Calculations on skutterudite RhP3 with PBEsol, Reuss's bound at 300 K yield a Reuss lower bound on the bulk modulus at room temperature from GGA-PBEsol of 162.6 GPa.